Compound; Symmetry; System; Method; Remark; Result
Sr2TiSnO6; P4/mbm; -; r²SCAN; -; atomic volume 12.6 Å^3/atom
ordered Hf0.4Zr0.6N; Immm; -; revPBE; -; heat of formation -1.81 eV/atom
SrSnP; P4/nmm; (100) surface, 4.3 Å film; r²SCAN; -; E_vac − E_F 3.43 eV
ordered Ba0.75Sr0.25F2; Pm-3m; -; LDA; -; bulk modulus 79 GPa
Mg2AgAu; Fm-3m; -; GGA-PBEsol; -; isotropic Poisson ratio (VRH) 0.327
NiSnO2Cl2; Pmm2; freestanding sheet, 2 layers; rev-vdW-DF2; -; maximum spin magnetic moment on a single atom 1.527 μ_B
Ba2PbHfO6; Fm-3m; Ta_Pb, 1 in 4; GGA-PBEsol; -; substitution energy -6.41 eV
ZrPCl; P3m1; sheet, 1 layer; HSE06@PBE; -; theoretical minimum direct band gap 2.911 eV
BiSb3Se3Te3; P1; V_Se^{0} (next to 2 Bi and 4 Sb), 30-atom cell, from the pure elements; LAK; doubtful: it includes the strain energy of another functional's geometry; formation energy 1.26 eV
ordered Zr0.5Ti0.5Si(100) slab; Pmn21; 3.7 Å film; GGA-PBEsol; -; E_vac − E_F 4.09 eV
Ga4AlAs2Sb3; R3m; -; GGA-PBE; doubtful; average DOS within approximately ±0.4 eV of the Fermi level 0.046 states/eV per atom
CoNiSi(100) slab; Pmn21; 5.5 Å film; r²SCAN; doubtful: it includes the strain energy of another functional's geometry; surface energy per unit area 2.55 J/m²
layered perovskite K2MnF4(001) slab; -; 19.7 Å film; LDA; doubtful: it includes the strain energy of another functional's geometry; surface energy per unit area 0.33 J/m²
Si2CGe; P3m1; -; GGA-PBEsol; -; average DOS within approximately ±0.4 eV of the Fermi level 0.197 states/eV per atom
GeSi4C; Cm; -; GGA-PBE; -; shortest nearest-neighbor distance 1.913 Å
LuScSi2O7; C2; -; MACE-MPA-0 (machine-learned potential); -; heat of formation -3.39 eV/atom
ordered LiTa0.5Nb0.5O3; R-3; -; GGA-PBE; -; heat of formation -2.65 eV/atom
ScAl3O6; R3; Ti substituting for Sc, 1 in 4; GGA-PBEsol; -; "theoretical widest band gap in the vicinity of the Fermi level 4.005 eV; theoretical HOMO-LUMO energy gap ΔE_HL 0.000 eV"
ordered Mg0.5Zn0.5SiN2; P21; V_N^{0} (site 1 of 4), 32-atom cell; r²SCAN; -; "total spin moment per cell 1 μ_B; maximum spin magnetic moment on a single atom 0.071 μ_B"
ordered Ga0.5Al0.5N(11-20) slab; P3m1; 6.3 Å film; GGA-PBEsol; -; surface energy per unit area 2.13 J/m²
ordered GaSe0.5S0.5; -; V_Ga^{0} (next to 1 Ga and 3 S) in a sheet, 36-atom cell; LDA; doubtful: the moment doesn't fit the electron count, so bands are partly filled on this k-mesh; "total spin moment per cell 0.835 μ_B; maximum spin magnetic moment on a single atom 0.088 μ_B"
ordered Ta0.5Nb0.5Co2; F-43m; Hf_Ta, 1 in 4; GGA-PBEsol; -; "average DOS within approximately ±0.4 eV of the Fermi level 1.432 states/eV per atom; maximum spin magnetic moment on a single atom 0.286 μ_B"
P; -; Si_P in a sheet, 1 in 32; HSE; -; ionization potential 6.19 eV
YSc2N3; P2/m; -; HSE; -; "theoretical widest band gap in the vicinity of the Fermi level 0.949 eV; theoretical HOMO-LUMO energy gap ΔE_HL 0.949 eV"